- non-crystalline Si2N2O, reaction Si-N + CH3OH → Si-OCH3 + H-N of one molecule with one Si-N bond, at one 1.72 Å bond picked as typical, with the attacked Si bonded to 4 N, and the leaving N to 3 Si at angles of 118° and 128° to the bond, in the product: r2SCAN+rVV10 (remark: a learned potential made the glass; other bonds change too; the attacked bond doesn't fully break) leaving-group distance d(Si–N_lg) at the attacked Si 1.94 angstrom, Si(attacked)–O(molecule) distance 1.79 angstrom, distance between the O of the molecule and the transferred H 3.45 angstrom, internuclear distance r from the migrating H to the leaving-group N 1.03 angstrom